Compound & Symmetry & Functional & Result \\
\hline
tetragonal AgCuIn$_{2}$Se$_{4}$ & #82 & DFT-LDA & formation energy -0.4 eV per atom \\
orthorhombic CrCu$_{3}$Se$_{2}$Te$_{2}$ & #35 & optB86b-vdW+SOC & net spin moment 0.1 μ_B/atom \\
rhombohedral HfO$_{3}$Zn & #161 & DFT-LDA & formation energy -3.2 eV per atom \\
orthorhombic Hg$_{6}$SeTe$_{5}$ & #25 & Stillinger-Weber (force field) & volume per atom 33 Å³ per atom \\